{"compound": "clean molybdenum (110) versus OH-terminated amorphous Ta2O5 (4.7 OH/nm²)", "system": "initial uptake of MoOCl4 with no inhibitor, at 10 Pa precursor", "method": "transition-state theory on rev-vdW-DF2//r2SCAN+rVV10 (no better than guessing on published processes)", "remark": "this method missed its lab check on sticking probabilities; first steps on ideal surfaces, not a film's selectivity; one patch of a glass that a learned potential made; the slab has a lower form; this approach missed its lab check on selectivity; uptake on Mo(110) may be too high", "log10 of the uptake selectivity for Mo(110) over Ta2O5 (ratio of rates) at 250 °C": 0.0, "log10 of the uptake selectivity for Mo(110) over Ta2O5 (ratio of rates) at 400 °C": 0.0, "log10 of the uptake selectivity for Mo(110) over Ta2O5 (ratio of rates) at 550 °C": 0.0}